## amorphous In-Ga-Zn-O (In:Ga:Zn = 5:1:3), O atom (bonded to 1 In and 3 Zn; 2.85 Å from the defect) at an O vacancy (charge 0; the missing O was bonded to 2 In and 2 Zn; nearest metals Zn at 1.5 Å, In at 1.9 Å, In at 2.0 Å, Zn at 2.9 Å and Zn at 3.5 Å)
HSE06 on r2SCAN geometries results
remark: such values missed their lab check; a learned potential made the glass; the structure isn't a minimum in HSE06
C_Q(¹⁷O): 3.20 MHz

## Si(111), with one OH on each top Si atom, etch step (*Si)3Si(OH) + HF(g) → (*Si)2SiF(OH) + *SiH (HF breaking the Si-Si back bond), 1.15 nm² cell
r2SCAN+rVV10 results
zero-point vibrational energy (ZPVE) correction to the barrier height from the adsorbed state: -0.15 eV
zero-point energy difference, transition state minus isolated reactants: -0.07 eV
zero-point energy term in the adsorption energy of the pre-reaction complex: 0.08 eV
zero-point term in the energy of reaction, referenced to the separated reactants: 0.05 eV

## amorphous In-Ga-Zn oxide (In:Ga:Zn = 1:1:2), H atom (of a hydroxyl; nearest O at 0.966 and 2.97 Å; its O has Zn at 2.04 Å (which has 4 O), Zn at 2.07 Å (4 O), In at 2.36 Å (5 O)) at an O vacancy holding two H (charge +2; as one H on metal and a hydroxyl; the missing O was bonded to 1 In, 1 Ga and 2 Zn; nearest metals Zn at 2.0 Å, Zn at 2.0 Å, In at 2.2 Å, Ga at 2.4 Å and Zn at 3.4 Å)
HSE06 on r2SCAN geometries results
remark: such values missed their lab check, which had only other elements; a learned potential made the glass
²H quadrupole coupling constant C_Q: 0.308 MHz
electric field gradient asymmetry parameter: 0.01

## perovskite SrTiO3:Na,Nb (1 Na_Sr + 1 Nb_Ti per 8 f.u.), monoclinic Cm, one special quasirandom structure, stress-free, pseudocubic axes a ≤ b ≤ c
DFT-LDA results
remark: the same calculation in PBEsol on the r2SCAN+rVV10 structure missed its lab check
a-axis high-frequency permittivity ε∞: 6.15
relative permittivity at optical frequencies for E ∥ b: 6.14
ε^∞_cc: 6.14

## amorphous Ga-Zn oxide (Ga:Zn = 5:1), Ga atom (bonded to 4 O at 1.82 to 1.87 Å) (the higher in coupling of 2 such), defect-free, quenched sample 5
r2SCAN meta-GGA results
remark: such values missed their lab check; a learned potential made the glass
NQCC C_Q for Ga-71: 20.1 MHz
electric field gradient asymmetry parameter: 0.67

## Rh_i in amorphous Nb2O5, total charge -1, EF halfway between the band edges, sample mean over cells with the metal at each cell's lowest-energy site
r2SCAN meta-GGA results
remark: not checked against measurements; a learned potential made the glass; the glass settled further in some cells
solution energy relative to bulk Rh: 2.89 eV
solution energy (atomic Rh reference): -2.52 eV

## bulk ZnTe (F-43m) in which In substitutes for 6.25% of the Zn (N_In = 1.1×10²¹ cm⁻³), periodic doping, neutral charge state, lattice vectors held at pristine r2SCAN+rVV10 values, SOC off
r2SCAN meta-GGA results
remark: not checked against measurements; its carriers are neither clearly free nor bound
mag. moment/dopant: 0.89 Bohr magnetons
on-site magnetic moment of indium: 0.24 Bohr magnetons
magnetic moment μNN on the neighbors of In: 0.38 Bohr magnetons

## ZrC (#225), magnesium in an interstitial position
PBEsol on r2SCAN geometries results
remark: not checked against measurements
solution energy of Mg relative to bulk Mg: 7.01 eV